First-principles data

Formula  Theory  Remark  Formation energy (against Co(s), HF(g), PH3(g) and H2(g)) [eV]
CoH(PF3)2 adsorbed on Co/Si-terminated CoSi(100)  optB88-vdW//rev-vdW-DF2  the same calculation in rev-vdW-DF2 missed its lab check  -6.05